Simulation summary

Within DFT-r2SCAN, Ni$_{2}$Si$_{2}$Tb (space group P4/nmm) is found to have a density of 7.52 g/cm³ and a states at Fermi level of 0.505 per eV per atom.
H$_{2}$LaNPd (space group P4/mmm) was studied in DFT-r2SCAN, where its magnetic moment equals 0.00 μB/atom.